Calculated properties

Formula  Space group  Case  Functional  Result
magnesium cadmium zinc selenide MgCdZn2Se4  Cm, No. 8  (010) surface, 6.2 Å thin film  PBEsol  electron affinity 3.78 eV
SrCo2Ga9 intermetallic  P6/mmm, No. 191  palladium-for-cobalt substitution (Pd_Co), substitution level 1/4  vdW-DF2  density of states within about 0.4 eV of the Fermi energy 0.444 states/eV per atom